First-principles data

crystal, symmetry, method, E_form [eV per atom], experiment
scandium(III) sulfide (Sc₂S₃), No. 15, SevenNet-0 (machine-learned potential), -1.9, Sc2S3 (Fddd): formation enthalpy = -1171.5 kJ/mol (298 K)
MgZrNi2, Amm2, r²SCAN+rVV10, -0.2, -
BaZn2Sb2, P4/nmm, r²SCAN, -0.6, -
IrRh2Pt, R-3m, GGA-PBEsol, 0.0, -